DFT results

crystal; space group; theory; remark; formation enthalpy [eV/atom]; measured
orthorhombic Zn3Si; Pmm2, orthorhombic; PET-MAD-S 1.6 (machine-learned potential); -; 0.22; -
Pb4CdS5; I4; LDA; -; -0.69; -
hexagonal MgCuAl; P-62m, hexagonal; HSE06; -; -0.13; -
AgCuCdSnTe4; I-4; LDA; doubtful: it includes the strain energy of another functional's geometry; -0.13; -
MoIrPt; I4mm; rSCAN; doubtful: it includes the strain energy of another functional's geometry; -0.27; -
MgSnHg2S4; I-42m; PET-OMAD-S (machine-learned potential); -; -0.46; -
WIr2Cu; I4/mmm; vdW-DF2; doubtful: it includes the strain energy of another functional's geometry; -0.04; -
orthorhombic MgZn2S3; Cmc21, orthorhombic; SevenNet-l3i5 (machine-learned potential); -; -1.01; -
Ni3Ag3Sn2; P-6m2; TM; -; -0.01; -
trigonal In2Al2AsN3; P3m1, trigonal; r2SCAN; -; -0.54; -
V4Ni; C2/m; AM05; doubtful: it includes the strain energy of another functional's geometry; -0.06; -
monoclinic Ba2La2O2SeS2; C2/m, monoclinic; PBEsol; -; -2.55; -
orthorhombic ordered Fe2Sb0.25As0.5P0.25; Imm2, orthorhombic; SCAN+rVV10; doubtful; -0.06; -
trigonal TlCu3S2; P-3m1, trigonal; PET-OMAD-S (machine-learned potential); -; -0.17; TlCu3S2 (C2/m): formation enthalpy = -159.2 kJ/mol (298 K, EMF)
trigonal PbHgSnS3; P3m1, trigonal; PET-OMat-S (machine-learned potential); -; -0.30; -
orthorhombic CaYPt2; Amm2, orthorhombic; PBEsol; -; -1.01; -